According to RPBE//r2SCAN+rVV10, the reaction PH2* → PH* + H* (decomposition of an adsorbed fragment; the group's H moves to a surface Si atom that is two bonds from its site, and its P atom bonds to a surface Si atom that is two bonds from its site) at the two atoms of one dimer (Si-PH2 and Si-H) on otherwise clean Si(001)-2x1 strained in plane by +3.0% (2.51 nm² cell) (remark: r2SCAN+rVV10 missed its lab check on barriers; a bare dimer is flat rather than buckled in some state; a spin crossing wasn't calculated; a structure isn't fully relaxed; its electronic state is in doubt; on this stretched face a flat dimer may be lower) has a reverse barrier of 1.21 eV.

According to DFT (r2SCAN), an Si2=N• dangling bond near the Si3N4/polar GaN interfaces (3.3 Å into the amorphous Si3N4 from interface 2, the N face, (000-1), of GaN against Si3N4, total charge 0, reaction: N-H → bare N + H on a nearby anion) (remark: one path at one site in one model; not checked against measurements) has a reverse barrier of 0.44 eV.

According to RPBE//r2SCAN+rVV10, the etch step *Ga + *OH + HF(g) + HF(g) → *Ga-F + HF(g) + H2O(g) (HF turning OH into H2O, with a second HF as the proton's relay, with its F going to Ga) on a-InGaZnO4 with 6.9 OH/nm² (1.16 nm² cell) (remark: not checked against measurements; a barrierless path may exist; a higher saddle may lie on the way; one patch of a glass that a learned potential made; the product is barely a minimum; the saddle covers only a later part of the step; the saddle covers only part of the step; the surface is metastable, as it has a lower form) has a reverse barrier (from the adsorbed products) of 0.07 eV.

At the RPBE//r2SCAN+rVV10 level, the etch step *GaCl + *N + HF(g) + H2O(g) → *GaCl-F + *N-H + H2O(g) (HF splitting its H-F bond over GaCl and N, with H2O as the proton's relay) on GaN(0001), with three Cl for every four top Ga atoms (at a site where one N atom starts bonded to Ga at 1.93, Ga at 1.94, Ga at 1.95, Ga at 1.98 Å, 1.05 nm² cell) (remark: not checked against measurements; a higher saddle may lie on the way; other bonds change too; the polar slab has an unscreened field; the product isn't quite the equation's; the saddle covers only a later part of the step; the saddle covers only part of the step) shows a reverse barrier (from the adsorbed products) of 1.01 eV.

According to HSE06-D3(BJ)//r2SCAN+rVV10, the etch step (*Ge)(*Si)SiCl2 + HCl(g) → (*Si)SiCl3 + *GeH (HCl breaking the Si-Ge back bond; once the site has reacted with 1 Cl2) on (100)-(2×1) Si0.5Ge0.5 with one Cl on each dimer atom (1.22 nm² cell) (remark: r2SCAN+rVV10 missed its lab check on barriers; a lower path may exist; includes the strain of a crowded layer; one random arrangement of the alloy; other bonds change too) has a reverse barrier of 1.18 eV.

At the HSE06-D3(BJ)//r2SCAN+rVV10 level, the reaction H* + H* → H2(g) (recombinative desorption) at the two atoms of one dimer (Si-H and Si-H) on Si(001)-(2×1)-H surface, one Ga atom located just below the surface reaction site (2.36 nm² cell) (remark: r2SCAN+rVV10 missed its lab check on barriers) shows a reverse barrier (from the adsorbed products) of 0.63 eV.

According to r2SCAN+rVV10, an N dangling bond (backed by two Si) near the interface of nitrided SiO2 on Si0.75Ge0.25(110) strained to Si (0.3 Å into the amorphous SiO2 from interface 2, total charge 0, reaction: N• + H2 → N-H + H) (remark: one path at one site in one model; the released atom ends up bonded, not free; not checked against measurements) has a reverse barrier of 1.48 eV.

At the HISS level, a near-interface Ge dangling bond with two Si and one Ge back-bonds at SiO2 on strain-relaxed Si0.5Ge0.5(001) (0.9 Å into the Si0.5Ge0.5 from interface 1, total charge 0, reaction: Ge• + HF → Ge-F + H) (remark: one path at one site in one model; the released atom ends up bonded, not free; the products have a lower arrangement; not checked against measurements) shows a reverse barrier of 1.05 eV and a reaction energy (final less initial state) of 0.48 eV.

At the rev-vdW-DF2//r2SCAN+rVV10 level, the etch step *MoF2 + *F → MoF3(g) (the Mo is an adatom, and takes F from the terrace) on Mo(110) with 3.6×10¹⁴ cm⁻² F adsorbed on the terrace (1.12 nm² cell) (remark: not checked against measurements; a structure isn't fully relaxed; its electronic state is in doubt) shows a reverse barrier (from the adsorbed products) of 0.08 eV.

According to RPBE//r2SCAN+rVV10, the etch step *TiF2 + HF(g) → *TiF2-F + H (on 1 F) (HF splitting its H-F bond) on fluorinated anatase TiO2(101), with 5.2 terminal F and 5.2 bridging F per nm² (1.16 nm² cell) (remark: not checked against measurements; other bonds change too; the product isn't quite the equation's) has a reverse barrier of 0.94 eV.

According to LC-ωPBE, a near-interface Si dangling bond with two C and one N back-bonds at nitrided SiO2 on 4H-SiC(11-20) (0.6 Å into the 4H-SiC from interface 2, total charge 0, reaction: Si• + H2 → Si-H + H) (remark: one path at one site in one model; the end was held apart, and is no minimum; a doubtful saddle; no saddle lies above both ends; the same calculation in HSE06 missed its lab check) has a reverse barrier of 0.00 eV.

At the HSE06-D3(BJ)//r2SCAN+rVV10 level, the etch step (*Ge)GeF3 + HF(g) + NH3(g) → *GeH + GeF4(g) + NH3(g) (HF breaking the last Ge-Ge back bond, with NH3 as the proton's relay; once the site has reacted with 2 HF) on Ge(110) covered by 1 ML H (one per top Ge atom) (1.36 nm² cell) (remark: r2SCAN+rVV10 missed its lab check on barriers; a higher saddle may lie on the way; a lower path may exist; the saddle covers only a later part of the step; the saddle covers only part of the step) shows a reverse barrier (from the adsorbed products) of 0.53 eV.

At the DFT (r2SCAN) level, a Si-centred dangling bond with O₂Si back-bonds near the interface of SiO2 on Si(001), model #2 (0.9 Å into the amorphous SiO2 from interface 1, total charge 0, reaction: Si• + H2 → Si-H + H) (remark: one path at one site in one model; the end is hardly a minimum; the same calculation in HSE06 missed its lab check) shows a reverse barrier of 0.00 eV and a reaction energy (final less initial state) of 0.88 eV.

According to DFT (r2SCAN), an O vacancy near the interface of orthorhombic HfO2(100) on amorphous SiO2 (0.7 Å into the orthorhombic HfO2 from interface 1, total charge 0, reaction: among the atoms of the O vacancy + H2, a step that breaks O-Si and forms Hf-O and Hf-H) (remark: one path at one site in one model; a more direct path may be much lower; a doubtful saddle; no saddle lies above both ends; not checked against measurements) has a reverse barrier of 1.21 eV.

According to r2SCAN+rVV10, the etch step NF3(g) → F (on 1 Ti) + NF2 (on 1 Ti), where the NF2 is held only through its F, with no bond from its N to the surface (NF3 breaking its N-F bond) on bare TiO2-terminated tetragonal SrTiO3(001) (1.21 nm² cell) (remark: not checked against measurements; a far lower form of the product probably exists) has a reverse barrier of 1.13 eV.

At the DFT (r2SCAN) level, near-interfacial V_O in an amorphous Al2O3/InGaZn4O7 bilayer, both layers amorphous (5.2 Å into the amorphous Al2O3 from interface 1, total charge +2, reaction: H in the O vacancy + H on a nearby anion → the vacancy + H2) (remark: one path at one site in one model; an end point may not be fully relaxed; may include a change elsewhere in the stack; more than one step, with one saddle converged; the products have a lower arrangement; not checked against measurements) shows a reverse barrier of 0.27 eV.